Co2FeAl (P4/mmm) by r²SCAN => rms thermal displacement of Co atoms parallel to c at 298 K 0.058 Å, root-mean-square displacement of cobalt perpendicular to the c axis at 298 K 0.059 Å, rms thermal displacement of Fe atoms parallel to c at 298 K 0.058 Å, root-mean-square displacement of iron perpendicular to the c axis at 298 K 0.057 Å, rms thermal displacement of Al atoms parallel to c at 298 K 0.063 Å, root-mean-square displacement of aluminum perpendicular to the c axis at 298 K 0.063 Å
BaSc2(P2O7)2 (P-1) by r²SCAN => root-mean-square displacement of phosphorus atoms along a at 298 K 0.080 Å, u_rms(P) along b at 298 K 0.076 Å, rms thermal displacement of P atoms parallel to c at 298 K 0.075 Å, root-mean-square displacement of oxygen atoms along a at 298 K 0.102 Å, u_rms(O) along b at 298 K 0.100 Å, rms thermal displacement of O atoms parallel to c at 298 K 0.097 Å
Cs5GeAs3 (Pnma) by r2SCAN+rVV10 => root-mean-square displacement of arsenic atoms along a at 298 K 0.142 Å, u_rms(As) along b at 298 K 0.162 Å, rms thermal displacement of As atoms parallel to c at 298 K 0.154 Å
Na5PaS5 (C2/m) by r²SCAN => root-mean-square displacement of sulfur atoms along a at 298 K 0.109 Å, u_rms(S) along b at 298 K 0.110 Å, rms thermal displacement of S atoms parallel to c at 298 K 0.112 Å
CaSnI4 (C2/m) by r2SCAN+rVV10 => root-mean-square displacement of iodine atoms along a at 298 K 0.152 Å, u_rms(I) along b at 298 K 0.149 Å, rms thermal displacement of I atoms parallel to c at 298 K 0.160 Å
CsRb4K3I8 (R-3m) by r2SCAN+rVV10 => rms thermal displacement of Cs atoms parallel to c at 298 K 0.187 Å, root-mean-square displacement of cesium perpendicular to the c axis at 298 K 0.183 Å, rms thermal displacement of Rb atoms parallel to c at 298 K 0.191 Å, root-mean-square displacement of rubidium perpendicular to the c axis at 298 K 0.193 Å, rms thermal displacement of K atoms parallel to c at 298 K 0.196 Å, root-mean-square displacement of potassium perpendicular to the c axis at 298 K 0.198 Å
BaAl4S7 (Pmn21) by r²SCAN => root-mean-square displacement of barium atoms along a at 298 K 0.167 Å, u_rms(Ba) along b at 298 K 0.158 Å, rms thermal displacement of Ba atoms parallel to c at 298 K 0.168 Å, root-mean-square displacement of aluminum atoms along a at 298 K 0.098 Å, u_rms(Al) along b at 298 K 0.101 Å, rms thermal displacement of Al atoms parallel to c at 298 K 0.101 Å
K2Cu3P4O12F4 (P21/c) by r²SCAN => root-mean-square displacement of phosphorus atoms along a at 298 K 0.098 Å, u_rms(P) along b at 298 K 0.094 Å, rms thermal displacement of P atoms parallel to c at 298 K 0.098 Å, root-mean-square displacement of oxygen atoms along a at 298 K 0.127 Å, u_rms(O) along b at 298 K 0.119 Å, rms thermal displacement of O atoms parallel to c at 298 K 0.128 Å
ZnFeTi(PO4)3 (R3c) by r2SCAN+U => rms thermal displacement of P atoms parallel to c at 298 K 0.077 Å, root-mean-square displacement of phosphorus perpendicular to the c axis at 298 K 0.064 Å, rms thermal displacement of O atoms parallel to c at 298 K 0.099 Å, root-mean-square displacement of oxygen perpendicular to the c axis at 298 K 0.098 Å
Ba(SCN)Cl (P21/m) by r²SCAN => root-mean-square displacement of chlorine atoms along a at 298 K 0.127 Å, u_rms(Cl) along b at 298 K 0.138 Å, rms thermal displacement of Cl atoms parallel to c at 298 K 0.138 Å
Sm4Si2O7S3 (I41/amd) by r²SCAN => rms thermal displacement of Sm atoms parallel to c at 298 K 0.071 Å, root-mean-square displacement of samarium perpendicular to the c axis at 298 K 0.081 Å, rms thermal displacement of Si atoms parallel to c at 298 K 0.071 Å, root-mean-square displacement of silicon perpendicular to the c axis at 298 K 0.063 Å, rms thermal displacement of O atoms parallel to c at 298 K 0.082 Å, root-mean-square displacement of oxygen perpendicular to the c axis at 298 K 0.093 Å
NaNiAsO4 (R-3) by r2SCAN+U => rms thermal displacement of O atoms parallel to c at 298 K 0.119 Å, root-mean-square displacement of oxygen perpendicular to the c axis at 298 K 0.145 Å
Sr4Ti5Si4O22 (C2/m) by r²SCAN => root-mean-square displacement of silicon atoms along a at 298 K 0.063 Å, u_rms(Si) along b at 298 K 0.064 Å, rms thermal displacement of Si atoms parallel to c at 298 K 0.061 Å, root-mean-square displacement of oxygen atoms along a at 298 K 0.088 Å, u_rms(O) along b at 298 K 0.083 Å, rms thermal displacement of O atoms parallel to c at 298 K 0.083 Å
NaFe3(SO4)2(OH)6 (C2) by r2SCAN+U => root-mean-square displacement of sodium atoms along a at 298 K 0.195 Å, u_rms(Na) along b at 298 K 0.350 Å, rms thermal displacement of Na atoms parallel to c at 298 K 0.249 Å, root-mean-square displacement of iron atoms along a at 298 K 0.092 Å, u_rms(Fe) along b at 298 K 0.077 Å, rms thermal displacement of Fe atoms parallel to c at 298 K 0.089 Å
paramelaconite (Cu4O3) by r²SCAN => rms thermal displacement of Cu atoms parallel to c at 298 K 0.103 Å, root-mean-square displacement of copper perpendicular to the c axis at 298 K 0.108 Å, rms thermal displacement of O atoms parallel to c at 298 K 0.087 Å, root-mean-square displacement of oxygen perpendicular to the c axis at 298 K 0.103 Å
NaGeNbO5 (P21/c) by r²SCAN => root-mean-square displacement of sodium atoms along a at 298 K 0.135 Å, u_rms(Na) along b at 298 K 0.101 Å, rms thermal displacement of Na atoms parallel to c at 298 K 0.185 Å, root-mean-square displacement of germanium atoms along a at 298 K 0.072 Å, u_rms(Ge) along b at 298 K 0.066 Å, rms thermal displacement of Ge atoms parallel to c at 298 K 0.077 Å